Calculated properties

Crystal; Symmetry; Case; Method; Remark; Result
BiAsTe3; P21/m; -; DFT (PBEsol); without LO-TO splitting; highest optical phonon frequency at Γ 190 cm-1
Mg4YPt5; P4/mmm; neutral missing Pt atom (V(Pt)) (site 1 of 3), 40 atoms per supercell; DFT (LDA); -; density of states within about 0.4 eV of the Fermi energy 0.329 states/eV per atom